Calculated properties

Q: What does LDA give for PbHgTeSe [Cm] (remark: doubtful: it relaxed to a cell whose proportions differ from the given one's by over 8%)?
A: The hole mass (harmonic mean over directions) is 0.573 m_e.

Task: estimate the PBEsol result for GaAl6As7 [I-4m2].
Answer: hole mass (harmonic mean over directions) 0.214 m_e, shear modulus (Hill average) 40.08 GPa, Young's modulus (Hill average) 101.4 GPa, elastic constant C11 133.3 GPa and elastic constant C12 28.82 GPa

Q: What does AM05 give for AgCaSbO$_4$ [I$\bar{4}$, No. 82]?
A: The hole mass (harmonic mean over directions) is 5.688 m_e.

Q: What does N12 give for ScHgRbF$_6$ [P312, No. 149] (remark: doubtful)?
A: The hole mass (harmonic mean over directions) is 7.130 m_e.